{"compound": "intermediate in the gas-phase exchange of ligands between Ga(C2H5)3 and Ga(CH3)3 to give Ga(C2H5)2(CH3) and Ga(C2H5)(CH3)2", "system": "S = 0, old bonds retained and new bonds formed, not on the reaction path", "method": "PW6B95-D3(BJ)//ωB97X-D3(BJ)", "remark": "not checked against measurements", "enthalpy at 298 K with respect to the infinitely separated reactants [kJ/mol]": -24.9}
{"compound": "the reaction RuF5* → RuF4* + F* on Ru/Si-terminated CsCl-type RuSi(110) precovered with 16.5 Ru per nm²", "system": "0.97 nm² cell", "method": "optB88-vdW//rev-vdW-DF2", "remark": "the same calculation in rev-vdW-DF2 missed its lab check on clean surfaces' barriers", "transition-state energy referenced to the vapor-phase reactant [eV]": -5.03}
{"compound": "clean GaN(10-10)", "system": "surface Ga atom (bonded to 3 N, and to Cl of the adsorbate; 0.1 Å above the adsorbate-free surface's top heavy atom) beside reacted Cl2 (split into Cl (on N) and Cl (on Ga)), adsorbate coverage of 1.01 per nm²", "method": "r2SCAN on r2SCAN+rVV10 geometries", "remark": "other products may be lower", "Bader charge on Ga in the ground state [e]": 1.63, "Bader charge on core-ionised Ga, counting the hole's positive charge [e]": 1.93}
{"compound": "a single W adatom on Cu(110) under 3% of biaxial compression", "method": "PBEsol", "remark": "not checked against measurements; the adatom is metastable, as it's lower once it enters or rearranges the surface; the adatom is partly embedded, or the surface buckles under it", "activation energy for adatom hopping along the easiest direction [eV]": 0.419, "Ed (hopping, second easiest direction) [eV]": 2.623, "adatom–surface atom exchange barrier, Eex [eV]": 0.162}
{"compound": "Si0.75Ge0.25(001)-2×1 (clean)", "system": "band of the bend of SiH bonded to three Si (2 modes per cell) at the reacting site after the step AsH3(g) → AsH2* + H* (at the two atoms of one dimer (bare Si and bare Si)), lateral cell size 2.4 nm²", "method": "rev-vdW-DF2", "remark": "not checked against measurements; the product may have lower forms", "IR intensity per cell with the field normal to the surface [km/mol]": 0.1}
{"compound": "amorphous mixed oxide of indium, gallium and zinc in the atomic proportions 2:1:2", "system": "O atom (neighbours Ga at 1.88 Å (which has 4 O), In at 2.06 Å (4 O), In at 2.23 Å (6 O); 1.68 Å from the defect) at an O vacancy (charge +2; the missing O was bonded to 1 In, 1 Ga and 1 Zn; nearest metals Ga at 1.9 Å, Zn at 2.0 Å, In at 2.6 Å, Ga at 3.3 Å and Ga at 3.3 Å)", "method": "r2SCAN ΔSCF", "remark": "not checked against measurements; a learned potential made the glass; includes a lasting rearrangement of the glass; without the cell's charged background, about 0.2 eV higher per unit of positive charge", "O 1s core-level shift (CLS) from the mean O binding energy in the pristine film [eV]": 0.20}
{"compound": "elementary step CH3N(CH)CH2CN(CH)CH3* + * → CH3N(C)CH2CN(CH)CH3* + H* on Co(0001)", "method": "harmonic transition-state theory on rev-vdW-DF2", "remark": "this method missed its lab check on barriers; the program warned about an electronic state", "log10 of the forward rate coefficient in s⁻¹ at 200 °C": 13.0, "log10 of the forward rate coefficient in s⁻¹ at 300 °C": 13.1, "log10 of the forward rate coefficient in s⁻¹ at 400 °C": 13.1, "log10(k_rev/s⁻¹) at 300 °C, per site at unit coverages": 7.1}
{"compound": "elementary step Rh(cyclo[CCHCHCHCH])(ads) → Rh(ads) + cyclo[CCHCHCHCH](ads) on the Rh(211) surface", "method": "harmonic transition-state theory on RPBE//rev-vdW-DF2", "remark": "an adsorbate's ring lies on the surface, and has nearly left its metal", "log10 of the forward rate coefficient in s⁻¹ at 200 °C": 3.7, "log10 of the forward rate coefficient in s⁻¹ at 300 °C": 5.4, "log10 of the forward rate coefficient in s⁻¹ at 400 °C": 6.5}
{"compound": "Si2N2O", "space_group": "#36", "system": "Al_Si-Al_Si associate, charge +1, spin 3/2, about C1 symmetry, nucleus: Si with 1 O at 1.61 Å and 3 N at 1.70 to 1.77 Å, 3.51 Å from the atom with the most spin", "method": "DD-PBE0 on HSE06 geometries", "remark": "the isotropic part lacks core polarization", "isotropic part of the ²⁹Si hyperfine tensor [MHz]": 9.35, "silicon-29 dipolar hyperfine coupling constant (A∥ − A_iso)/2 [MHz]": -0.15}
{"compound": "ZB GaAs", "system": "point defect Sb_Ga, net magnetization 0 μB (q = +2), 1 μB (q = +1)", "method": "DD-r2SCAN", "remark": "such values missed their lab check", "vertical optical emission energy, conduction band to defect, charge +2 before capture [eV]": 0.46, "E_opt (vertical), electron photoionization to the conduction band from charge +1 [eV]": 0.82, "vertical photoluminescence energy for hole capture at charge +1 [eV]": 0.53, "vertical optical ionization energy, hole to the valence band, initial charge state +2 [eV]": 0.89}
{"compound": "Al3Ti", "space_group": "I4/mmm", "system": "interstitial C next to a vacancy of Al, vacancy on the 2b Al site, D022 structure", "method": "r²SCAN", "remark": "not checked against measurements", "E_f − E_f,min for C sites, Al-rich limit bounded by zero native defect formation energy [eV]": 2.17, "E_f − E_f,min for C sites, Ti-rich limit bounded by zero native defect formation energy [eV]": 1.50, "ΔEf relative to the most stable C site (midpoint chemical potentials) [eV]": 1.83}
{"compound": "GaAlAs2:Cd (P-4m2, [Cd] = 6.8×10²⁰ cm⁻³, 6.25% of Al sites)", "system": "chemically ordered alloy, periodic neutral impurities, r2SCAN lattice of the undoped host, spin-orbit coupling neglected", "method": "LAK on r2SCAN geometries", "remark": "the same calculation in HSE06 missed its lab check", "computed ΔEg on doping (host-like band edges) [eV]": -0.098}
{"compound": "CuAl2", "space_group": "#140", "system": "vacancy-mediated osmium diffusion, substitutional on the Al site, paired with V_Al", "method": "RPBE on r2SCAN geometries", "remark": "not checked against measurements", "solute–vacancy binding energy (positive = attractive) [eV]": 0.23}
{"compound": "gas-phase ion-pair formation e⁻ + V(NtBu)I3 → VI3⁻ + NtBu⁺ (rearranged) + e⁻", "method": "r2SCAN-D4//ωB97X-D3(BJ)", "remark": "not checked against measurements; the double hybrid and the other functionals disagree", "thermochemical onset at 0 K [eV]": 7.11}
{"compound": "wurtzite AlN", "system": "point defect Cl_N, net magnetization 0 μB (q = 0), 1 μB (q = -1)", "method": "r²SCAN", "remark": "this method missed its lab check", "acceptor ionization energy (0/-) [eV]": 4.70, "trap depth Ec − Et (0/-) [eV]": 0.20}
{"compound": "Y substituting for Ni in amorphous Ni50Zr50", "system": "average over sites", "method": "r²SCAN", "remark": "this method missed its lab check; a learned potential made the glass; only 1 site gave a value; sites were chosen for an easy hop of the host's atom", "ΔQ relative to Ni self-diffusion (ΔEm − Eb, vacancy mechanism, Eb > 0 for attraction) [eV]": -0.63}
{"compound": "amorphous In-Zn-O with In:Zn = 2:1", "system": "O atom (bonded to 3 In and 1 Zn at 2.13 to 2.30 Å), pristine, quenched model 3", "method": "r2SCAN with semicore states", "remark": "such values missed their lab check; a learned potential made the glass", "¹⁷O quadrupolar coupling constant C_Q [MHz]": 2.61}
{"compound": "4H-SiC", "system": "O_C-Ge_Si associate, 4H polytype, charge +1, spin 1/2, on the hexagonal site of C and the quasi-cubic site of Si, about Cs symmetry, nucleus: C with 3 Si at 1.86 to 1.87 Å and 1 Ge at 1.93 Å, 1.93 Å from the atom with the most spin", "method": "HSE06", "A(¹³C) principal value (smallest in magnitude) [MHz]": 6.43, "principal ¹³C hyperfine coupling constant of intermediate magnitude [MHz]": 6.44, "principal ¹³C hyperfine coupling constant of largest magnitude [MHz]": 22.4, "part of the ¹³C hyperfine constant a_iso due to core-electron spin polarization [MHz]": -4.58}
{"compound": "gaseous Fe(OH)(Me-amd)", "system": "name: (N,N'-dimethylacetamidinato)(hydroxo)iron", "method": "binary-encounter-Bethe (BEB) theory on Hartree-Fock orbitals with an ωB97M-V threshold", "remark": "not checked against measurements", "total EI cross section (8 eV) [Å²]": 0.0254, "total EI cross section (10 eV) [Å²]": 0.308, "total EI cross section (12 eV) [Å²]": 0.768, "total EI cross section (15 eV) [Å²]": 2.14}
{"compound": "Mg3CdTe4", "space_group": "P-43m", "system": "W on Mg's site, an ordered alloy", "method": "HSE06", "remark": "spin-orbit coupling matters here, and is left out; less sure for a partly filled d or f shell; the host's gap may be too narrow", "trap level Et − Ev (2+/+) [eV]": 0.89, "trap depth Ec − Et (2+/+) [eV]": 1.86, "trap level Et − Ev (+/0) [eV]": 1.56, "donor ionization energy (+/0) [eV]": 1.20, "acceptor ionization energy (0/-) [eV]": 2.48, "trap depth Ec − Et (0/-) [eV]": 0.27}
{"compound": "IrO2", "space_group": "P42/mnm", "system": "Ca on Ir's site", "method": "r²SCAN", "remark": "not checked against measurements", "solution energy of Ca relative to bulk Ca and bulk Ir [eV]": -3.15}
{"compound": "BP", "space_group": "#216", "system": "As replacing B at the coherent twin interface with (111) twin plane, rotational twin, q = 0, referenced to the corresponding bulk site", "method": "r2SCAN (VASP)", "remark": "not checked against measurements", "E_site (hexagonal stacking, 1.0 Å from the fault midplane toward the anion face) [eV]": 0.181, "site energy ΔE in a cubic stacking environment, 1.6 Å from the centre of the planar defect towards the cation-terminated face [eV]": -0.038, "site energy at 3.6 Å from the fault center toward the anion face (cubic stacking) [eV]": 0.136, "site energy ΔE in a cubic stacking environment, 4.3 Å from the centre of the planar defect towards the cation-terminated face [eV]": 0.079, "site energy ΔE in a cubic stacking environment, 6.9 Å from the centre of the planar defect towards the cation-terminated face [eV]": 0.013}
{"compound": "AuAl2", "space_group": "Fm-3m", "system": "Sc on Au's site", "method": "RPBE on r2SCAN geometries", "remark": "not checked against measurements", "solution energy of Sc relative to bulk Sc and bulk Au [eV]": 2.91}
{"compound": "gas-phase protolysis MnCp2 + CH3CH2OH → Mn(CH3CH2O)Cp + CpH", "method": "ωB97M-V//ωB97X-D3(BJ)", "Eckart tunneling coefficient of the highest-lying transition state at 100 °C": 1, "Eckart tunneling coefficient of the highest-lying transition state at 200 °C": 1, "Eckart tunneling coefficient of the highest-lying transition state at 300 °C": 1, "Eckart tunneling coefficient of the highest-lying transition state at 400 °C": 1}